Calculated properties

Calculations on Al:ZrO₂ in the antipolar Pbca phase, 12.5 cation% Al, with compensating V_O on 3.12% of O sites (clamped to the polar phase's (111) plane at -2% biaxial strain, in its own lowest orientation, one quasi-random Zr28Al4O62 cell) with DFT-LDA (remark: not checked against measurements) yield a shortest pseudocubic lattice parameter of 4.932 Å, a second-longest pseudocubic lattice parameter of 4.985 Å and a length of the longest pseudocubic cell edge of 5.111 Å.

With r2SCAN meta-GGA, we obtain for an In atom (bonded to 6 O; 3.40 Å from the defect) at an O vacancy holding one H (charge +1; as H on metal; the missing O was bonded to 2 In and 1 Ga; nearest metals In at 1.9 Å, Ga at 2.0 Å, In at 2.5 Å, In at 3.4 Å and In at 3.4 Å) in amorphous oxide of In and Ga in the atomic ratio 2:1 (remark: such values missed their lab check, which had only other elements; a learned potential made the glass) a C_Q (e²qQ/h) of ¹¹⁵In of 124 MHz and a quadrupolar asymmetry parameter ηQ of 0.09.

Calculations on tantalum diffusing interstitially in titanium diboride (TiB₂) in P6/mmm, No. 191 with RPBE on r2SCAN geometries (remark: not checked against measurements; may not be converged with the cell's size) yield a solution energy at the highest saddle point, relative to bulk Ta of 14.76 eV.

With harmonic transition-state theory on optB88-vdW//rev-vdW-DF2, we obtain for the reaction HfCpCl3* + SiCl3* → HfCpCl2* + SiCl4* on Si-terminated HfSi(210) (axes b < c < a) (remark: the same calculation in rev-vdW-DF2 missed its lab check on barriers) a 200 °C forward rate constant per site at unit coverages, log10(k/s⁻¹) of -6.7, a 300 °C forward rate constant per site at unit coverages, log10(k/s⁻¹) of -3.0 and a 400 °C forward rate constant per site at unit coverages, log10(k/s⁻¹) of -0.5.